Computed values

crystal & symmetry & theory & result \\
\hline
Sr3RuO6 & P21/c, No. 14 & r2SCAN & site moments (Ru) 1.09 μB \\
C15 HoIr2 & - & r2SCAN & shear modulus 94.1 GPa; Young's modulus 247 GPa; Poisson ratio 0.31; density 17.3 g/cm³; hydrostatic bulk modulus 219 GPa; universal anisotropy index 0.23 \\